crystal  space group  functional  result
CsCl-type AuLi  Pm-3m  LDA  density of states within about 0.2 eV of the Fermi level 0.265 states/eV per atom; mean Fermi velocity 8.312 10⁵ m/s
WSiC2  P63mc  LDA  density of states within about 0.2 eV of the Fermi level 0.364 states/eV per atom